First-principles data

Compound & Case & Functional & Remark & Result \\
\hline
wurtzite Al₀.₇₅Sc₀.₂₅N alloyed with La at 4.17% of the cation sites & cell relaxed to zero stress, single Al₃₄Sc₁₂La₂N₄₈ SQS, all units switched together via the layered hexagonal phase & r²SCAN & not checked against measurements & ferroelectric switching barrier 185.6 meV per formula unit; total energy change on polarization reversal with the dopant configuration frozen 11.7 meV per formula unit; spontaneous polarization P_s (half the switched charge along c) 115.1 μC/cm2 \\
amorphous InGaZnO4 (cooled at 270 K/ps) & O atom (bonded to 3 Ga and 1 Zn; to 2 Ga without the defect; 3.39 Å from the defect) at an O vacancy holding one H (charge -1; as H on metal; the missing O was bonded to 1 In and 2 Ga; nearest metals Ga at 1.7 Å, Ga at 1.8 Å, In at 2.5 Å, Ga at 3.4 Å and Zn at 3.4 Å) & HSE06 on r2SCAN geometries & such values missed their lab check; a learned potential made the glass; metals trap two of the electrons, and in HSE06 such forms are almost never as stable as charge +1; includes a lasting rearrangement of the glass; the sign means little, as η is near 1 & C_Q(¹⁷O) -4.52 MHz \\
Cl-terminated Si(001)-(2×1) with one subsurface C atom directly below the reaction site & reaction H2(g) + Cl* → H* + HCl(g) (exchange with a surface group; the two bonds swap partners) at a surface Si atom, periodic surface cell, 2.36 nm² & ωB97M-V//r2SCAN+rVV10 & not checked against measurements & activation barrier relative to the adsorbed state 2.04 eV; ΔE‡ measured from the infinitely separated reactants 2.00 eV; reverse activation energy from the adsorbed products 1.45 eV \\
reaction Ru(tmm)* + O* → Ru* + CH2C(CH2)CH2O* on Ru(10-15) & tmm: trimethylenemethane & RPBE//rev-vdW-DF2 & only an estimate, as no saddle converged & E_TS − E_IS, with the reactants adsorbed separately as the initial state 2.48 eV \\
organosilicate glass (SiCOH) with CH2 as a quarter of its bridges (modelled as Si32C16O48H32) & reaction Si-C + HF → Si-F + H-C of one molecule with one Si-C bond, at one 1.87 Å bond picked for a low product, with the attacked Si bonded to 2 O and 2 C, and the leaving C to 2 H and 2 Si at angles of 107°, 111° and 116° to the bond & r2SCAN on r2SCAN+rVV10 geometries & the same calculation in r2SCAN+rVV10 missed its lab check on reaction energies; the glass is a bond-switching model & reaction energy ΔE referenced to the isolated molecule and the bare glass, negative if favorable -1.62 eV \\
tetragonal (P42/nmc) Hf0.5Zr0.5O2 with Mg on 3.12% of the cation sites and compensating vacancies on 1.56% of the O sites & clamped to the polar phase's (001) plane at -1% biaxial strain, in its own lowest orientation, one quasi-random Zr16Hf15MgO63 cell & DFT-LDA & the same calculation in r2SCAN+rVV10 missed its lab check & mean static relative permittivity at constant strain 43.0; out-of-plane static permittivity at fixed strain, fourfold axis in plane 56.9; minimum principal value of the static relative permittivity tensor at fixed strain 19.8; intermediate principal clamped static permittivity ε^S 51.5; largest principal static dielectric constant at fixed strain 57.7 \\
3-layer stack of BN in Ab Bc Cb stacking & stacking listed bottom to top, anions in uppercase & HSE06 on r2SCAN+rVV10 geometries & not checked against measurements & average electrostatic potential at the atoms of layer 2 relative to those of layer 1 (layers numbered from the bottom) 130.2 mV; average electrostatic potential at the atoms of layer 3 relative to those of layer 2 (layers numbered from the bottom) -17.4 mV \\
beta-Si₃N₄ & Zn substituting for Si (Zn_Si), lowest-energy configuration for each charge state & HSE & the supercell may bias an open shell's anisotropy; not checked against measurements & CTL (0/-1) referenced to the valence band edge, cell volume changed hydrostatically by -1.5% 0.657 eV; CTL (0/-1) referenced to the valence band edge, cell volume changed hydrostatically by +1.5% 0.665 eV; Fermi level above E_V at which the stable charge state changes between 0 and -1, with -2% biaxial strain in the (001) plane 0.657 eV; Fermi level above E_V at which the stable charge state changes between 0 and -1, with +2% biaxial strain in the (001) plane 0.659 eV; (0/-1) charge transition level above the VBM at -1% strain under uniaxial stress along [100], most favorable defect orientation 0.667 eV; (0/-1) charge transition level above the VBM at +1% strain under uniaxial stress along [100], most favorable defect orientation 0.692 eV \\
gaseous Ru(NMe2)3⁻ & anion of: tris(dimethylamido)ruthenium & ωB97M-V//ωB97X-D3(BJ) & - & spin multiplicity of the ground state 1 \\
a-WO₃ with 4.1 OH/nm² (W native oxide model) & reaction [C4H9S]* + MoO2Cl2 → Cl* + [C4H9S]MoO2Cl at a full inhibitor layer of butanethiol (bound by BuSH + OH* → C4H9S* + H2O; 4.1 per nm²), 10 Pa gas pressure, 1.46 nm² cell & transition-state theory on r2SCAN+rVV10 & not checked against measurements; from a constrained structure, not a true saddle; one patch of a glass that a learned potential made; with estimated vibrations & activation energy of the reaction from the adsorbed state, from the local Arrhenius slope at 400 °C 1.64 eV; log10 A (s⁻¹), reaction from the adsorbed state, 400 °C 13.2; decadic logarithm of the rate coefficient in s⁻¹ for reaction out of the adsorbed state at 400 °C 1.0; base-10 logarithm of the reverse rate coefficient in s⁻¹ at 400 °C 3.4; log10 γ (γ = reaction probability per collision) at 400 °C -11.1 \\
free-standing 2H-WSe₂ monolayer with an adsorbed Au atom & - & r2SCAN+rVV10 & - & lowest-energy charge state for a mid-gap Fermi level 0.00 e \\
solid Sb2Cl10 (SMILES [Cl][Sb-]1([Cl])([Cl])([Cl])[Cl+][Sb-]([Cl])([Cl])([Cl])([Cl])[Cl+]1) & P21/c molecular crystal with 4 formula units in the primitive unit cell & r2SCAN+rVV10//rev-vdW-DF2 & the same calculation in rev-vdW-DF2 missed its lab check on differences between like compounds; melting and decomposition are ignored & base-10 logarithm of the vapor pressure in Pa at -25 °C -0.7; base-10 logarithm of the vapor pressure in Pa at 25 °C 1.9; base-10 logarithm of the vapor pressure in Pa at 75 °C 3.8; sublimation temperature at 1 Torr vapor pressure 302 K \\